[hybrid DFT (HSE06)] tetragonal TiGa2Al (I-4m2, tetragonal): density of electronic states g(E) within roughly 0.2 eV on either side of the Fermi level = 0.293 states/eV per atom, mean carrier speed at the Fermi energy = 6.952 10⁵ m/s, Voigt–Reuss–Hill shear modulus = 88.99 GPa, modulus of elasticity (Hill average) = 212.1 GPa, elastic constant C11 = 211.7 GPa, elastic constant C12 = 95.49 GPa
[DFT (PBEsol)] tetragonal Ti2Ru3Al (P4/mmm, tetragonal): density of electronic states g(E) within roughly 0.2 eV on either side of the Fermi level = 0.437 states/eV per atom
[DFT (r2SCAN)] hexagonal TaSnSe2 (P-6m2, hexagonal): density of electronic states g(E) within roughly 0.2 eV on either side of the Fermi level = 0.395 states/eV per atom, mean carrier speed at the Fermi energy = 5.452 10⁵ m/s
[AM05] TaSi2C3 (I-4m2): density of electronic states g(E) within roughly 0.2 eV on either side of the Fermi level = 0.356 states/eV per atom
[rSCAN] trigonal Y2PdAl6 (P-3m1, trigonal): density of electronic states g(E) within roughly 0.2 eV on either side of the Fermi level = 0.441 states/eV per atom
[AM05] cubic MnCu2Al (Fm-3m, cubic), on the lattice of MnNi2Al: density of electronic states g(E) within roughly 0.2 eV on either side of the Fermi level = 0.348 states/eV per atom, mean carrier speed at the Fermi energy = 7.097 10⁵ m/s, DOS spin polarization near EF = -2.80 %, maximum local spin moment = 3.152 μ_B; vs experimental value: unstrained MnCu2Al (Heusler, Fm-3m): ordered moment 4 μB (for Mn)
[DFT (PBEsol)] tetragonal Sm2SbO2 (I4/mmm, tetragonal): density of electronic states g(E) within roughly 0.2 eV on either side of the Fermi level = 3.288 states/eV per atom, DOS spin polarization near EF = 95.84 %, maximum local spin moment = 5.029 μ_B
[WC] tetragonal V2Ni2GeSi (P4mm, tetragonal): density of electronic states g(E) within roughly 0.2 eV on either side of the Fermi level = 0.976 states/eV per atom